At the r2SCAN+rVV10 level, ZnLiCl3 (space group Cmc2_1, no. 36) shows a magnetic moment of 0.00 Bohr magnetons per atom.
According to r2SCAN+rVV10, Y2Ca2Sb2O (space group I4/mmm, no. 139) has a magnetic moment of 0.00 Bohr magnetons per atom.
According to PBE, MnTaSi (space group Pnma, no. 62) has a magnetic moment of 0.63 Bohr magnetons per atom.
According to r2SCAN, TiNa2O3 (space group C2/m, no. 12) has a magnetic moment of 0.00 Bohr magnetons per atom.